DFT results

When matlockite-type BaFCl in No. 129 is calculated with PBE, the static ε_r is 10.0.
We ran PBEsol on trigonal Mg₂Zn₂S₃Se in No. 156 and found that its static ε_r is 8.2.
When Al2PAs in P3m1 (+3.6% biaxial strain in the (0001) plane, other dimensions held) is calculated with PBE, the static ε_r is 11.7.
We ran PBEsol on ZnSiN2 in P3m1 (remark: doubtful) and found that its static ε_r is 10.6.